* CaNiIn4 (Cmcm, #63): TASK (remark: not checked against measurements) product ρλ of resistivity and mean free path (constant mean free path, along a) 12.5 ×10⁻¹⁶ Ω m², product ρλ of resistivity and mean free path (constant mean free path, along b) 21.8 ×10⁻¹⁶ Ω m², product ρλ of resistivity and mean free path (constant mean free path, along c) 17.0 ×10⁻¹⁶ Ω m², product ρλ of resistivity and mean free path (constant mean free path, averaged over directions) 16.3 ×10⁻¹⁶ Ω m²
* Nb7B4C4 (Immm, #71), r²SCAN geometry, a < b < c setting: DFT-r2SCAN product ρλ of resistivity and mean free path (constant mean free path, along a) 13.9 ×10⁻¹⁶ Ω m², product ρλ of resistivity and mean free path (constant mean free path, along b) 16.5 ×10⁻¹⁶ Ω m², product ρλ of resistivity and mean free path (constant mean free path, along c) 59.3 ×10⁻¹⁶ Ω m², product ρλ of resistivity and mean free path (constant mean free path, from the conductivity's mean over directions) 20.1 ×10⁻¹⁶ Ω m²